First-principles data

R-3m RbSmO2(10-14) on P41212 MgAs4(100) by r²SCAN+rVV10 with HSE06 band edges (remark: 4f levels left out) -> valence offset (film less substrate) -1.09 eV, conduction offset (film less substrate) 2.39 eV
I4/mcm KInTe2(110) on Fd-3m Si(100) by r²SCAN+rVV10 with HSE06 band edges -> valence offset (film less substrate) -1.04 eV, conduction offset (film less substrate) -0.549 eV
Fm-3m NaBr(100) on I-42d CuInSe2(110), fit 3 by r²SCAN+rVV10 with HSE06 band edges -> valence offset (film less substrate) -2.10 eV, conduction offset (film less substrate) 2.49 eV
P21/c Ag2SiS3(10-1) on P63/mmc MoS2(0001) by r²SCAN+rVV10 with HSE06 band edges -> valence offset (film less substrate) -0.370 eV, conduction offset (film less substrate) 0.691 eV
P63/mmc WS2(0001) on P3121 GaAsO4(0001) by r²SCAN+rVV10 with HSE06 band edges -> valence offset (film less substrate) 3.25 eV, conduction offset (film less substrate) -0.561 eV
Pb3O4(100) (Pbam)/CaZn2As2(0001) (P-3m1) heterointerface by r²SCAN+rVV10 with HSE06 band edges -> valence offset (film less substrate) -1.55 eV, conduction offset (film less substrate) -1.03 eV
GeO2(10-10) (P3121)/BaSiN2(010) (Cmce) heterointerface by r²SCAN+rVV10 with HSE06 band edges -> valence offset (film less substrate) -3.95 eV, conduction offset (film less substrate) -2.65 eV
Pnma GdScO3(110) on R-3m GeSb2Te4(0001) by r²SCAN+rVV10 with HSE06 band edges (remark: 4f levels left out) -> valence offset (film less substrate) -1.75 eV, conduction offset (film less substrate) 4.31 eV